Calculated properties

the transition state of the gas-phase reaction Hf(CH3O)(MeCp)2(CH3) + HOSiH2OSiH2OH → Hf(OSiH2OSiH2OH)(CH3O)(MeCp)(CH3) + MeCpH, singlet path, step 1 of 2; path: direct proton transfer from the second OH; second reactant: a molecular model of a pair of neighbouring silanols; surface modeled: silica; MeCpH: 1-methylcyclopentadiene by ωB97X-D3(BJ) → length of the Hf–C bond that is cleaved in the reaction 3.24 Å, Hf–C Mayer BO (bond cleaved in the reaction) 0.29, H-O distance (shorter bond that the reaction breaks) 1.00 Å, H-O Mayer bond order (shorter bond that the reaction breaks) 0.78, H-O distance (longer bond that the reaction breaks) 1.18 Å, H-O Mayer bond order (longer bond that the reaction breaks) 0.40
transition state of the gas-phase reaction Hf(CH3)2Cp2 + Si(OH)3(Si(OH)3) → Hf(Si(OH)3)(CH3)2Cp + Si(OH)3(cyclo[CHCHCHCHCH]), singlet path; second reactant: a molecular model of an oxygen vacancy, which is an Si-Si bond; surface modeled: silica by ωB97X-D3(BJ) (remark: another of the model's groups binds in the highest saddle, which may lie too low) → breaking Hf–C bond length 3.16 Å, Mayer bond order for the Hf-C bond being cleaved 0.24, breaking Si-Si bond distance 2.32 Å, MBO(Si–Si) for the bond being broken 0.83, Hf-Si distance (forming bond) 3.11 Å, Mayer bond order of the developing hafnium–silicon bond 0.06
the product complex of the gas-phase reaction Hf(N(CH3)2)3Cp + SiH(NH2)3 → HfH(N(CH3)2)3 + Si(NH2)3(cyclo[CHCHCHCHCH]), singlet; second reactant: a molecular model of a hydride on nitride; surface modeled: silicon nitride by ωB97X-D3(BJ) → length of the Hf–C bond that is cleaved in the reaction 4.42 Å, Hf–C Mayer BO (bond cleaved in the reaction) 0.00, length of the Si–H bond that is cleaved in the reaction 3.74 Å, Si–H Mayer BO (bond cleaved in the reaction) 0.00, separation of the hafnium and hydrogen atoms between which the reaction forms a bond 1.90 Å, Hf-H Mayer bond order (bond formed by the reaction) 1.00
ligand-exchange pathway from Hf(CH$_3$)Cl$_3$ + Al(CH$_3$)$_3$ to Hf(CH$_3$)$_2$Cl$_2$ + Al(CH$_3$)$_2$Cl in the gas phase by ωB97X-D3(BJ) → d(Hf–C) of the new bond in the first product 2.19 Å, Mayer bond order of the new Hf-C bond in the first product 1.06, Hirshfeld atomic charge of hafnium in product 1 0.72 e, Al-Cl distance (new bond, second product) 2.11 Å, Al–Cl Mayer bond order in the second product (new bond) 1.14, Hirshfeld charge of the aluminum atom in the second product 0.58 e